Simulation summary

With r2SCAN-D4//ωB97X-D3(BJ), we obtain for electron-impact cracking of TaCl₄(OH) gas to TaCl₃(OH)⁺ + Cl + 2e⁻ (remark: not checked against measurements) a thermochemical reaction threshold ΔE(0 K) of 10.58 eV. Calculations on the formation of the SbF₂⁺/Br⁻ ion pair in electron collisions with free SbF₂Br molecules with PBE0-D3(BJ)//ωB97X-D3(BJ) (remark: not checked against measurements) yield a thermochemical reaction threshold ΔE(0 K) of 8.49 eV. Calculations on the gas-phase dissociative ionization e⁻ + RuOF3 → RuF3⁺ + O + 2 e⁻ with ωB97M-V//ωB97X-D3(BJ) (remark: not checked against measurements; a ground state's spin is unsure) yield a thermochemical reaction threshold ΔE(0 K) of 14.44 eV. Calculations on the gas-phase dissociative electron attachment e⁻ + ZrI4 → ZrI3⁻ + I with r2SCAN-D4//ωB97X-D3(BJ) (remark: not checked against measurements; a ground state's spin is unsure) yield a thermochemical reaction threshold ΔE(0 K) of 1.62 eV.